| compound | symmetry | case | method | remark | result | experiment |
|---|---|---|---|---|---|---|
| Zr3NbC4 | R-3m | B substituting for C (next to 6 Zr), 1 in 16 | DFT (PBEsol) | - | density of states N(E) averaged over approximately E$_{F}$ ± 0.4 eV 0.256 states/eV per atom | - |
| IrCoCu2Al4 | Cmm2 | neutral Ir vacancy, 32-atom cell | DFT (r2SCAN) | doubtful: the average over energy may be far from the value at the Fermi level itself, and can even change the other way | density of states N(E) averaged over approximately E$_{F}$ ± 0.4 eV 0.187 states/eV per atom | - |
| CoPd | P4/mmm | - | revPBE | - | density of states N(E) averaged over approximately E$_{F}$ ± 0.4 eV 1.294 states/eV per atom; degree of spin polarisation around E$_{F}$ -78.20 %; maximum atom-resolved spin moment 2.043 Bohr magnetons; ΔH$_{mix}$ from the Fm$\bar{3}$m end members Pd and Co 56.08 meV atom⁻¹ | CoPd (phase not stated): ordered moment 2 μB (for Co, neutron diffraction) |
| WSiC$_{2}$ | P6$_{3}$mc | - | MS2 | - | density of states N(E) averaged over approximately E$_{F}$ ± 0.4 eV 0.437 states/eV per atom | - |
| ZrTi$_{4}$N$_{5}$ | I4/m | - | DFT-LDA | - | density of states N(E) averaged over approximately E$_{F}$ ± 0.4 eV 0.407 states/eV per atom | - |
| LaTi$_{3}$Si$_{4}$ | Pm | Sb$_{\mathrm{Si}}$ center (site 3 of 4), 6.25% Sb | MS2 | - | density of states N(E) averaged over approximately E$_{F}$ ± 0.4 eV 0.584 states/eV per atom | - |
| LiRhAl$_{2}$ | Fm$\bar{3}$m | Si$_{\mathrm{Al}}$ center, 1 in 16 | BLYP | - | density of states N(E) averaged over approximately E$_{F}$ ± 0.4 eV 0.358 states/eV per atom | - |
| LiBe2PbGe | P4/nmm | - | DFT (PBE) | - | density of states N(E) averaged over approximately E$_{F}$ ± 0.4 eV 0.188 states/eV per atom | - |